Calculated properties

Q: What does r²SCAN give for Sm3BCN4 (Imm2) (remark: 4f moments left out)?
A: The net spin moment is 0.00 μB per atom.

Q: What does HSEsol give for In16Se7S16F (Pm)?
A: The net spin moment is 0.00 μB per atom.